[r2SCAN] TaCu4Au5 (P4/mmm): Ta-site Vzz = 14.3 ×10²¹ V/m², Ta-site field-gradient asymmetry parameter = 0.00, absolute value of the nuclear quadrupole coupling constant of tantalum = 1097 MHz, highest Ta NQR frequency = 235 MHz
[r2SCAN] Nb4ZnC2As (P-6m2): As-site Vzz = -3.74 ×10²¹ V/m², As-site field-gradient asymmetry parameter = 0.00, absolute value of the nuclear quadrupole coupling constant of arsenic = 28.1 MHz, highest As NQR frequency = 14.1 MHz
[r2SCAN] FeB-type YNi: Y-site Vzz = -5.06 ×10²¹ V/m², Y-site field-gradient asymmetry parameter = 0.59, Ni-site Vzz = 3.00 ×10²¹ V/m², Ni-site field-gradient asymmetry parameter = 0.58, absolute value of the nuclear quadrupole coupling constant of nickel = 11.7 MHz, highest Ni NQR frequency = 6.19 MHz
[r2SCAN] Ra2MoO3F4 (Cc): Mo-site Vzz = 5.74 ×10²¹ V/m², Mo-site field-gradient asymmetry parameter = 0.16, absolute value of the nuclear quadrupole coupling constant of molybdenum = 3.06 MHz, highest Mo NQR frequency = 0.912 MHz
[r2SCAN] FrP3O8 (P-3): Fr-site Vzz = -2.71 ×10²¹ V/m², Fr-site field-gradient asymmetry parameter = 0.00
[r2SCAN] EuSc2Se4 (Pnma): Eu-site Vzz = 1.08 ×10²¹ V/m², Eu-site field-gradient asymmetry parameter = 0.54, absolute value of the nuclear quadrupole coupling constant of europium = 23.7 MHz, highest Eu NQR frequency = 6.75 MHz
[r2SCAN] Am(OH)3 (P63/m): O-site Vzz = 13.1 ×10²¹ V/m², O-site field-gradient asymmetry parameter = 0.04, absolute value of the nuclear quadrupole coupling constant of oxygen = 8.08 MHz, highest O NQR frequency = 2.42 MHz, H-site Vzz = 4.55 ×10²¹ V/m², H-site field-gradient asymmetry parameter = 0.01
[r2SCAN] Ca3ZnIn3Ge2 (P-62m): Ca-site Vzz = 1.08 ×10²¹ V/m², Ca-site field-gradient asymmetry parameter = 0.77, absolute value of the nuclear quadrupole coupling constant of calcium = 1.07 MHz, highest Ca NQR frequency = 0.214 MHz, Zn-site Vzz = -0.33 ×10²¹ V/m², Zn-site field-gradient asymmetry parameter = 0.00
[r2SCAN+U+rVV10] FeUI6 (C2/m): Fe-site Vzz = -18.5 ×10²¹ V/m², Fe-site field-gradient asymmetry parameter = 0.13
[r2SCAN+rVV10] Ba2MgZnSb4 (I-4m2): Ba-site Vzz = -0.70 ×10²¹ V/m², Ba-site field-gradient asymmetry parameter = 0.94, absolute value of the nuclear quadrupole coupling constant of barium = 3.98 MHz, highest Ba NQR frequency = 2.26 MHz, Mg-site Vzz = -0.38 ×10²¹ V/m², Mg-site field-gradient asymmetry parameter = 0.00
[r2SCAN+rVV10] CaIn2Se4 (Cmcm): Ca-site Vzz = 2.16 ×10²¹ V/m², Ca-site field-gradient asymmetry parameter = 0.48, absolute value of the nuclear quadrupole coupling constant of calcium = 2.13 MHz, highest Ca NQR frequency = 0.445 MHz, In-site Vzz = -12.0 ×10²¹ V/m², In-site field-gradient asymmetry parameter = 0.04
[r2SCAN] TlBaIO6 (P-31c): I-site Vzz = 1.44 ×10²¹ V/m², I-site field-gradient asymmetry parameter = 0.00, absolute value of the nuclear quadrupole coupling constant of iodine = 23.9 MHz, highest I NQR frequency = 7.17 MHz, O-site Vzz = 13.7 ×10²¹ V/m², O-site field-gradient asymmetry parameter = 0.52
[r2SCAN] Pu3BiH3 (Pm-3n): Bi-site Vzz = 0.00 ×10²¹ V/m², H-site Vzz = 0.25 ×10²¹ V/m², H-site field-gradient asymmetry parameter = 0.00, absolute value of the nuclear quadrupole coupling constant of hydrogen = 0.017 MHz, highest H NQR frequency = 0.013 MHz
[r2SCAN] Cs2K2NaReO6 (C2/m): Re-site Vzz = -11.4 ×10²¹ V/m², Re-site field-gradient asymmetry parameter = 0.56, absolute value of the nuclear quadrupole coupling constant of rhenium = 537 MHz, highest Re NQR frequency = 153 MHz
[r2SCAN] ScZnGa5 (P4/mmm): Sc-site Vzz = -0.58 ×10²¹ V/m², Sc-site field-gradient asymmetry parameter = 0.00, absolute value of the nuclear quadrupole coupling constant of scandium = 3.09 MHz, highest Sc NQR frequency = 0.663 MHz, Zn-site Vzz = 0.74 ×10²¹ V/m², Zn-site field-gradient asymmetry parameter = 0.00
[r2SCAN] Ni2AgZn3 (P4/mmm): Ni-site Vzz = 0.49 ×10²¹ V/m², Ni-site field-gradient asymmetry parameter = 0.00, absolute value of the nuclear quadrupole coupling constant of nickel = 1.92 MHz, highest Ni NQR frequency = 0.958 MHz, Ag-site Vzz = 4.66 ×10²¹ V/m², Ag-site field-gradient asymmetry parameter = 0.00